Calculated properties

We ran ωB97M-V//ωB97X-D3(BJ) on gaseous Rh(MeCp)(C4H6)⁻ (rearranged, anion of: (butadiene)(methylcyclopentadienyl)rhodium) (remark: the ion is at best metastable) and found that its ground-state spin multiplicity is 2. When the gas-phase reaction Ir(acac)(cod) → Ir(CH3)(cod) + CH3C(O)CHCO (acac: acetylacetonate, cod: 1,5-cyclooctadiene) is calculated with CCSD(T)//PBE0-D3(BJ) (remark: not checked against measurements), the reaction enthalpy at 298 K is 317.6 kJ/mol. When beta-MgPd3 (DFT-r2SCAN optimised crystal structure) is calculated with PBEsol + Boltzmann transport with a constant mean free path (remark: the same calculation in r2SCAN missed its lab check), the ordinary weak-field Hall coefficient at 295 K (negative if electron-like) is -0.167 ×10⁻¹⁰ m³/C. When off-center O on the Ti site in TiSi2 [Fddd] (a shortest, b intermediate, c longest) is calculated with RPBE (remark: not checked against measurements), the formation energy relative to that of O's most stable site (extreme Ti-rich limit, where a native defect costs no energy) is 2.69 eV, the formation energy relative to that of O's most stable site (extreme Si-rich limit, where a native defect costs no energy) is 0.00 eV and the formation energy relative to that of O's most stable site (chemical potentials midway between their two extremes) is 0.65 eV. We ran PBEsol ΔSCF on r2SCAN geometries on interstitial H in cubic Sc2O3 [Ia-3] (charge +1, atom: Sc with 6 O at 2.06 to 2.20 Å and 1 H at 2.15 Å, 2.1 Å from the defect) (remark: such values missed their lab check, which had only other elements) and found that its core-level Sc 2p binding-energy shift (relative to the same site in the perfect crystal) is 0.23 eV and its core-level Sc 2p binding-energy shift (relative to the mean over Sc's sites in the perfect crystal) is 0.20 eV. When the surface reaction SiCH3* → CH3* + Si* on the Si-terminated TaSi2(10-12) surface is calculated with harmonic transition-state theory on rev-vdW-DF2 (remark: this method missed its lab check on barriers), the log10 of the forward rate constant in s⁻¹ (200 °C) is -4.2, the log10 of the forward rate constant in s⁻¹ (300 °C) is -1.3, the log10 of the forward rate constant in s⁻¹ (400 °C) is 0.8 and the log10 of the backward rate constant in s⁻¹ (300 °C, per site at unit coverages) is 1.7. When gaseous MnC8H28N2Si4, the monomer of Mn2(C4H14NSi2)4 (C4H14NSi2 has SMILES C[SiH](C)[N-][SiH](C)C) (from the crystal with space group P-1, 1 formula unit per primitive cell) is calculated with rev-vdW-DF2 (remark: the crystal's bond lengths may be wrong, to judge by measurements), the dipole moment is 0.09 D. We ran r2SCAN+rVV10//rev-vdW-DF2 on cyclo[C(CH(CH3)2)CHCHC(CH3)(O)CHCH]* + O* → cyclo[C(CH(CH3)2)CHCC(CH3)(O)CHCH]* + OH* on Ru(10-15) (remark: the same calculation in rev-vdW-DF2 missed its lab check; a much lower path may exist) and found that its activation barrier from the separately adsorbed reactants is 1.77 eV.